r²SCAN+rVV10 gives BrCl in #63 a spontaneous polarization of 0.0 μC/cm2. r²SCAN+U gives Bi2CuFeO6 in #146 a spontaneous polarization of 88.6 μC/cm2, an upper-bound estimate of the polarization reversal barrier E_b of 52.0 meV per atom, a potential-well depth of the polar phase (upper limit) of 25.5 meV per atom, an upper limit on the intrinsic ferroelectric switching field E_sw of 23.0 MV/cm and a nonpolar reference energy per atom above the polar state of 25.5 meV per atom. r²SCAN gives SrGa4O7 in #31 a spontaneous polarization of 84.1 μC/cm2, an upper-bound estimate of the polarization reversal barrier E_b of 42.5 meV per atom, a potential-well depth of the polar phase (upper limit) of -11.4 meV per atom, an upper limit on the intrinsic ferroelectric switching field E_sw of 19.2 MV/cm and a nonpolar reference energy per atom above the polar state of -11.4 meV per atom. r²SCAN+rVV10 predicts that Ba5OSe4 in I4 has a spontaneous polarization of 9.8 μC/cm2, an upper-bound estimate of the polarization reversal barrier E_b of 16.9 meV per atom, a potential-well depth of the polar phase (upper limit) of 16.9 meV per atom, an upper limit on the intrinsic ferroelectric switching field E_sw of 12.8 MV/cm and a nonpolar reference energy per atom above the polar state of 16.9 meV per atom. r²SCAN+rVV10 gives AgOF2 in C2 a spontaneous polarization of 0.4 μC/cm2, an upper-bound estimate of the polarization reversal barrier E_b of 36.3 meV per atom, a potential-well depth of the polar phase (upper limit) of 36.3 meV per atom and a nonpolar reference energy per atom above the polar state of 36.3 meV per atom. r²SCAN predicts that Mg2ScSbO6 in R3 has a spontaneous polarization of 72.8 μC/cm2, an upper-bound estimate of the polarization reversal barrier E_b of 88.8 meV per atom, a potential-well depth of the polar phase (upper limit) of 44.4 meV per atom, an upper limit on the intrinsic ferroelectric switching field E_sw of 62.1 MV/cm and a nonpolar reference energy per atom above the polar state of 44.4 meV per atom. r²SCAN predicts that La3WO6(BO3) in #173 has a spontaneous polarization of 37.5 μC/cm2, an upper-bound estimate of the polarization reversal barrier E_b of 19.3 meV per atom, a potential-well depth of the polar phase (upper limit) of 19.3 meV per atom, an upper limit on the intrinsic ferroelectric switching field E_sw of 11.4 MV/cm and a nonpolar reference energy per atom above the polar state of 19.3 meV per atom. r²SCAN predicts that SrBi2Ta2O9 in Aea2 has a spontaneous polarization of 48.0 μC/cm2, an upper-bound estimate of the polarization reversal barrier E_b of 7.6 meV per atom, a potential-well depth of the polar phase (upper limit) of 7.6 meV per atom, an upper limit on the intrinsic ferroelectric switching field E_sw of 4.2 MV/cm and a nonpolar reference energy per atom above the polar state of 7.6 meV per atom. In experiments on SrBi2Ta2O9 (Cmc21), the spontaneous polarisation is 5.8 μC/cm² (ceramic, 298 K). r²SCAN gives Rb2NaAl6F21 in #5 a spontaneous polarization of 3.6 μC/cm2, an upper-bound estimate of the polarization reversal barrier E_b of 1.7 meV per atom, a potential-well depth of the polar phase (upper limit) of 1.7 meV per atom, an upper limit on the intrinsic ferroelectric switching field E_sw of 9.3 MV/cm and a nonpolar reference energy per atom above the polar state of 1.7 meV per atom. r²SCAN+U gives Bi2NiMnO6 in #15 a spontaneous polarization of 0.0 μC/cm2.